DFT results

With HSE06, we obtain for an O vacancy holding one H in amorphous In-Ga-Zn oxide (In:Ga:Zn = 1:4:1) (remark: a learned potential made the glass; not checked against measurements; the RPA puts such levels lower in energy; some of its traps are shallow in r2SCAN, and may ionise in a larger cell) a standard deviation of the (+1/-1) charge transition level over sites of 0.25 eV and a transition energy E(+1/-1), standard deviation over sites, after any downhill jump in each charge state of 0.24 eV.